Formula  Functional  Rigidity modulus [GPa]  Modulus of elasticity in tension [GPa]
tetragonal spinel Cu2GeO4  r2SCAN+U  61  157